Computed values

Ge2Sc2Te5 (P-3m1) by r2SCAN+rVV10 -> enthalpy of formation -0.8 eV per atom